Within B3LYP-D4/C-PCM, the first intermediate in the aqueous cleavage of the Ga-O bond of GaF2(H2O)-OGa(OH)2(H2O) (a cluster model of Ga2O3) by HF with H3O⁺ (3 further explicit waters, etchant at 1 mol/L, its parts already together, a path on which the metal first binds the new group; at this point: with the bond whole and a new group other than water on the metal) is found to have a length of the Ga–O bond to the leaving group of 1.973 angstrom.
Within B3LYP-D4/C-PCM, the transition state in the aqueous cleavage of the Ga-O bond of Ga(OH)2(H2O)-OZn(OH)(H2O)2 (a cluster model of an oxide of In, Ga, Zn or Sn, such as IGZO or ITO) by H3PO4 (3 further explicit waters, etchant at 1 mol/L, direct path with no adduct; at this point: Ga-O forms, Ga-O breaks and H transfer) is found to have a length of the Ga–O bond to the leaving group of 2.036 angstrom, a magnitude of the imaginary wavenumber of 760 cm⁻¹, a forming Ga–O bond distance of 2.100 angstrom and a ∠(forming bond, bond to LG) of 80 deg.